DFT results

## Ca2GeTe3 (P-3m1)
mTASK results
computed Eg (direct): 2.447 eV

## Zr2NiSi2 (Immm)
r2SCAN meta-GGA results
frequency of the lowest Γ-point optical mode (negative values denote imaginary frequencies): 146.2 cm-1

## Te2P2S (R-3m)
DFT (PBEsol) results
hole effective mass (harmonic mean over directions): 0.246 m0

## CaLaPdGa (F-43m)
HSEsol results
density of electronic states g(E) within roughly 0.2 eV on either side of the Fermi level: 0.579 states/eV per atom
Fermi velocity averaged over the Fermi surface: 5.079 10⁵ m/s
Voigt–Reuss–Hill shear modulus: 19.19 GPa
aggregate Young's modulus Y (VRH): 52.07 GPa
elastic stiffness constant C11: 76.87 GPa
elastic stiffness constant C12: 52.33 GPa

## ZrPdSi2 (R-3m)
DFT (PBEsol) results
formation enthalpy: -0.7 eV/atom

## Pb3CdTe3S (Pmmm)
r²SCAN+rVV10+SOC results
remark: doubtful: the cell and its end members may not have kept one structure
mixing energy relative to Pb3CdS4 and Pb3CdTe4 in the Pmmm structure: 22.65 meV atom⁻¹

## LuZr3N4 (Pm-3m)
HSEsol results
computed electronic band gap: 0.0 eV

## LaScSe2 (P4/mmm)
DFT (PBEsol) results
density of electronic states g(E) within roughly 0.2 eV on either side of the Fermi level: 0.707 states/eV per atom
Fermi velocity averaged over the Fermi surface: 5.343 10⁵ m/s
Voigt–Reuss–Hill shear modulus: 30.47 GPa
aggregate Young's modulus Y (VRH): 81.04 GPa
elastic stiffness constant C11: 121.1 GPa
elastic stiffness constant C12: 96.71 GPa